Calculated properties

LuPt2O4 [I41/a] was studied in r2SCAN meta-GGA, where its bulk modulus equals 192 GPa.

Within DFT (PBE), Ba₂O [No. 72] is found to have a formation energy of -1.72 eV/atom.

Within HSE06+D3, (PCl₃)(BrCl) [No. 8] is found to have a computed least direct gap of 3.94 eV and a density of 2.34 g/cm³.

Within r2SCAN meta-GGA, ScMg₂Si₂ [No. 123] is found to have a formation energy of -0.25 eV/atom.

Rb₂LiCrF₆ [No. 225] (double counting: following, kelvin: 600) was studied in PBEsol+DMFT at 600 K, paramagnetic, where its gap of the paramagnet by DMFT equals 5.0 eV, its paramagnet's largest lasting local moment along one axis by DMFT equals 2.9 μB and its largest instantaneous local moment along one axis by DMFT equals 3.02 μB.

Li₆Tc₄O₁₇ [No. 1] (no spin) was studied in r2SCAN meta-GGA, where its computed least direct gap equals 1.90 eV.

Within DFT (PBE), bismuthyl fluoride [No. 44] is found to have a magnetic moment of 0.00 μB/atom.

Within G0W0 with the Bethe-Salpeter equation (from r²SCAN), BaSi₅PN₉ [No. 8] (remark: estimated for the indirect exciton, with the direct one at 5.76 eV) is found to have a computed optical gap by G0W0 and the Bethe-Salpeter equation of 5.49 eV.

NaZn₂(BO₃)Cl₂ [No. 155] was studied in r²SCAN+rVV10, where its bulk modulus equals 37 GPa.

Within r2SCAN meta-GGA, YBC [No. 63] is found to have a magnetic moment of 0.00 μB/atom.

V₃SeI₇ [No. 156] was studied in r²SCAN+rVV10, where its density equals 5.48 g/cm³, its energy above competing phases equals 34 meV/atom and its cohesive energy equals 3.23 eV/atom.

Tc₃Ge [No. 194] was studied in r2SCAN meta-GGA, where its formation energy equals 0.06 eV/atom.